Simulation summary

crystal, symmetry, case, theory, result
orthorhombic GaO (gallium monoxide), Imm2, temperature: 300, r2SCAN meta-GGA, lattice thermal conductivity in its best direction at 300 K by the Boltzmann equation in r2SCAN 42.65 W/(m K); mean lattice thermal conductivity with one isotope of each element at 300 K by the Boltzmann equation in r2SCAN 32.83 W/(m K); share of the heat-carrying phonons' scattering that is by four-phonon collisions at 300 K by the Boltzmann equation in r2SCAN 11.0 %; free path beyond which half of the heat is carried at 300 K by the Boltzmann equation in r2SCAN 75.0 nm; lattice thermal conductivity along a at 300 K by the Boltzmann equation in r2SCAN 42.65 W/(m K); lattice thermal conductivity along b at 300 K by the Boltzmann equation in r2SCAN 22.35 W/(m K)
monoclinic Rb₄NaLu₃Ta₂O₁₂, P2, -, r2SCANh, theoretical least direct gap 5.06 eV; density 6.51 g/cm³; energy above competing phases 46 meV/atom
cubic perovskite BaNbO3, Pm-3m, spin-orbit: if heavy, linear response in r2SCAN, electron-phonon coupling λ 0.20
orthorhombic NaTl₂Cl₃, Cmmm, -, "r2SCAN with the gap of HSE06, with independent particles", film's extinction coefficient k at 193 nm 1.34; film's refractive index n at 193 nm 1.84